{"formula": "MgLa₂Cu₃Al₄", "sg": "P4̄m2, #115", "xc": "HSE06 hybrid DFT", "elastic constant C44 [GPa]": 52.12, "Voigt-Reuss-Hill Poisson ratio ν_VRH": 0.287, "speed of sound (longitudinal, polycrystalline) [km s⁻¹]": 4.945, "transverse sound velocity vt of the polycrystalline aggregate [km s⁻¹]": 2.702, "θD from the mean sound velocity [K]": 329.8}
{"formula": "MgCd₃Te₄", "sg": "Pm3̄m, #221", "xc": "rSCAN", "V/N [Å³/atom]": 28}
{"formula": "Co2CrGaO6", "sg": "R3", "case": "-0.8% biaxial strain in the (0001) plane", "xc": "DFT (PBEsol)", "magnetization M [μ_B/atom]": 0.3}
{"formula": "MgCdZn₄Te₆", "sg": "P3m1, #156", "xc": "DFT (PBEsol)", "E_form [eV per atom]": -0.4}
{"formula": "CrAlF₆", "sg": "P4/mmm, #123", "case": "P4/mmm ordered phase, 67% dissimilar pairs", "xc": "HSE06 hybrid DFT", "maximum local spin moment [μB]": 2.538, "relative energy E_rel (reference: Fm3̄m ordering) [meV per atom]": 9.651}
{"formula": "Cu₆AgAuZn₄", "sg": "I4/mmm, #139", "xc": "DFT (PBEsol)", "V/N [Å³/atom]": 13}
{"formula": "Co₉ZnGa₂", "sg": "P4/mmm, #123", "case": "at 4 GPa", "xc": "GAM", "V/N [Å³/atom]": 11}
{"formula": "AgCu2In5", "sg": "Cm", "case": "-2.4% biaxial strain in the (001) plane", "xc": "HSE06 hybrid DFT", "remark": "doubtful", "strain energy per atom [meV per atom]": 6.566}